Within r2SCAN, of the electrons alone, at long wavelengths, KCO5N in P1 is found to have a Δn of 0.179.
Within r2SCAN, of the electrons alone, at long wavelengths, Al2BeSe4 in Fd-3m is found to have a Δn of 0.000 and an optical index n of 2.601.